Computed values

At the DFT-r2SCAN level, fluorine trapped by the nitrogen vacancy in Nb₄N₃ (I4/mmm) (energetically most favorable N site, F adjacent to 6 Nb) shows a vibrational energy ħω of F in the fixed host (lowest of three modes) of 29 meV, a vibrational energy ħω of F in the fixed host (middle of three modes) of 29 meV and a vibrational energy ħω of F in the fixed host (highest of three modes) of 38 meV.
At the DFT-r2SCAN level, interstitial F in zirconium carbide (Fm-3m) (minimum-energy configuration, F_C plus kicked-out C, F coordination 6 Zr + 1 C, off-lattice host C) shows a vibrational energy ħω of F in the fixed host (lowest of three modes) of 32 meV, a vibrational energy ħω of F in the fixed host (middle of three modes) of 33 meV and a vibrational energy ħω of F in the fixed host (highest of three modes) of 41 meV.
According to DFT-r2SCAN, interstitial F in ruthenium(IV) oxide (P4₂/mnm) (other low-energy F site, coordination shell 1 Ru + 6 O, distance to nearest ideal O position 1.47 Å) (remark: run without spin, though r2SCAN would give the crystal moments) has a vibrational energy ħω of F in the fixed host (lowest of three modes) of 32 meV, a vibrational energy ħω of F in the fixed host (middle of three modes) of 50 meV and a vibrational energy ħω of F in the fixed host (highest of three modes) of 74 meV.
At the DFT-r2SCAN level, fluorine trapped by the titanium vacancy in pentatitanium trisilicide (P6₃/mcm) (lowest-energy Ti site, F coordinated by 5 Ti) shows a vibrational energy ħω of F in the fixed host (lowest of three modes) of 30 meV, a vibrational energy ħω of F in the fixed host (middle of three modes) of 32 meV and a vibrational energy ħω of F in the fixed host (highest of three modes) of 35 meV.